short-circuited NbN(111)/AlN(0001)/NbN(111) capacitor with a wurtzite film and Nb-terminated electrodes, 8 cation planes thick, rock-salt NbN strained to fit the film, abrupt single-domain model, at the interface that the polarization points toward
functional: r2SCAN+rVV10
remark: not checked against measurements; an electrode reconstructed
number of contacts per unit area between film Al and electrode Nb atoms: 36.0 per nm²
minimum distance between Al in the film and Nb in the electrode: 2.90 Å
mean contact distance between the film's aluminum and the electrode's niobium atoms: 2.90 Å